{"compound": "free-standing θ-Al2O3(100) slab (C2/m) with 6 cation layers", "system": "indexed on a 11.8 × 2.9 × 5.6 Å cell, 2×1 cell, with 1 NH3 taken up on each face per 33 Å² cell", "method": "r2SCAN+rVV10", "remark": "not checked against measurements", "mean bond length in cation layer 1 (counted from the surface, mean of both faces) [Å]": 1.855, "mean bond length in cation layer 2 (counted from the surface, mean of both faces) [Å]": 1.849, "mean bond length in cation layer 3 (counted from the surface, mean of both faces) [Å]": 1.850}